DFT results

According to RPBE on rescaled r2SCAN geometries, the Ni-S pair (Ni on Cu's site and S on Cu's site) in Cu (Fm-3m) (108-site supercell) (remark: not checked against measurements; only an order of magnitude, with no vibrational entropy) has a base-10 logarithm of the mass-action constant for pair formation at 100 °C (dilute solution, concentrations per host atom) of 2.7 and a base-10 logarithm of the mass-action constant for pair formation at 400 °C (dilute solution, concentrations per host atom) of 2.1.